{"compound": "tetragonal TiAl₃", "space_group": "I4/mmm", "system": "solute Zr atoms, element-rich limits at μ_i = μ_i(pure element) or where a vacancy formation energy reaches zero, other compounds neglected", "method": "PBEsol on r2SCAN geometries", "remark": "the same calculation in r2SCAN missed its lab check; this route is in doubt", "equilibrium activation energy of diffusion by Al vacancies, from its most stable site (Ti-rich) [eV]": 3.07, "equilibrium activation energy of diffusion by Al vacancies, from its most stable site (Al-rich) [eV]": 5.77}
{"compound": "cubic Al₃Sc", "space_group": "Pm3̄m", "system": "solute Co atoms, element-rich limits at μ_i = μ_i(pure element) or where a vacancy formation energy reaches zero, other compounds neglected", "method": "r²SCAN", "remark": "this method missed its lab check", "equilibrium activation energy of diffusion by Al vacancies, from its most stable site (Al-rich) [eV]": 2.94, "equilibrium activation energy of diffusion by Al vacancies, from its most stable site (Sc-rich) [eV]": 2.28}
{"compound": "CuAl2", "space_group": "I4/mcm", "system": "dissolved In, rich limits set by the pure elements or spontaneous vacancies, ignoring other compounds", "method": "r²SCAN", "remark": "this method missed its lab check", "equilibrium activation energy of diffusion by Al vacancies, from its most stable site (Cu-rich) [eV]": 1.61, "equilibrium activation energy of diffusion by Al vacancies, from its most stable site (Al-rich) [eV]": 1.85}
{"compound": "NiAl", "space_group": "Pm-3m", "system": "dissolved Au, rich limits set by the pure elements or spontaneous vacancies, ignoring other compounds", "method": "RPBE on r2SCAN geometries", "remark": "the same calculation in r2SCAN missed its lab check", "equilibrium activation energy of diffusion by Al vacancies, from its most stable site (Ni-rich) [eV]": 2.73, "equilibrium activation energy of diffusion by Al vacancies, from its most stable site (Al-rich) [eV]": 4.85}